First-principles data

The (100) surface of Nb3B4 (Immm) (6.3 Å film) was studied in r2SCAN, where its work function Φ equals 4.11 eV. In the lab, Nb3B4 (Immm) shows a work function of 3.89 eV (298 K). WRh2 (010) (Pnma, #62) (6.5 Å thick film) was studied in SOGGA, where its work function Φ equals 5.04 eV.